DFT results

crystal	symmetry	case	method	result	experiment
ZrMoN2	P-6m2	Cl substituting for N, 1 in 18	DFT-PBE	lattice constant a 3.115 angstrom; cell parameter along the c axis 5.527 angstrom; doped-site bond distance d$_{avg}$, averaged over the 7 nearest neighbours 2.593 angstrom; relative change in mean atomic volume 5.150 %	-
hexagonal Hf$_{6}$NiSb$_{2}$	P$\bar{6}$2m	Bi$_{Sb}$, with 25% bismuth	DFT-PBEsol	lattice constant a 7.647 angstrom; cell parameter along the c axis 3.584 angstrom; doped-site bond distance d$_{avg}$, averaged over the 9 nearest neighbours 2.987 angstrom; relative change in mean atomic volume 0.956 %	-
hexagonal ordered MoS$_{1.5}$Se$_{0.5}$	P$\bar{6}$m2	Cl$_{Se}$, 1/6 substitution	rev-vdW-DF2	lattice constant a 3.188 angstrom; doped-site bond distance d$_{avg}$, averaged over the 3 nearest neighbours 2.480 angstrom; relative change in mean atomic volume -0.831 %	-
4H-ZnS	P6$_{3}$mc	P$_{S}$ (site 1 of 2), with 6.25% phosphorus	DFT (r2SCAN)	lattice constant a 3.796 angstrom; cell parameter along the c axis 12.54 angstrom; doped-site bond distance d$_{avg}$, averaged over the 4 nearest neighbours 2.313 angstrom; relative change in mean atomic volume 0.065 %	-
rhombohedral Li$_{2}$AgIn$_{2}$	R3m	-	DFT (r2SCAN)	lattice constant a 4.739 angstrom; cell parameter along the c axis 14.67 angstrom	-
monoclinic ordered Hf$_{0.4}$Zr$_{0.6}$N	C2/m	-	DFT (r2SCAN)	lattice constant a 10.74 angstrom; unit-cell edge length b 3.217 angstrom; cell parameter along the c axis 7.909 angstrom	-
W2MoS3Se3	Cm	-	PBE+D3(BJ)	lattice constant a 15.45 angstrom; unit-cell edge length b 3.219 angstrom; cell parameter along the c axis 7.294 angstrom; density 7.891 g/cm³; mean nearest-neighbour distance 2.445 angstrom; conventional-cell β 112.5 degrees	-
cubic FeAl	Pm$\bar{3}$m	-	DFT-PBE	lattice constant a 2.883 angstrom	a = 2.909 Å (CsCl type)
zinc blende AlAs	F$\bar{4}$3m	Zn$_{Al}$, 1/16 substitution	DFT (r2SCAN)	lattice constant a 5.674 angstrom; doped-site bond distance d$_{avg}$, averaged over the 4 nearest neighbours 2.453 angstrom; relative change in mean atomic volume -0.124 %	-
Ni2B	I4/mcm	-	DFT (r2SCAN)	lattice constant a 4.928 angstrom; cell parameter along the c axis 4.214 angstrom	a = 4.98, c = 4.24 Å (CuAl2 type (C16))
cubic antiperovskite MgCNi$_{3}$	-	S$_{C}$, 1/8 substitution	DFT-PBEsol	lattice constant a 3.810 angstrom; doped-site bond distance d$_{avg}$, averaged over the 6 nearest neighbours 2.095 angstrom; relative change in mean atomic volume 2.877 %	-
monoclinic SnSi$_{2}$O$_{6}$	C2	Al$_{Sn}$, 1/4 substitution	DFT-PBEsol	lattice constant a 9.181 angstrom; unit-cell edge length b 4.881 angstrom; cell parameter along the c axis 5.645 angstrom; doped-site bond distance d$_{avg}$, averaged over the 4 nearest neighbours 1.752 angstrom; relative change in mean atomic volume -0.479 %	-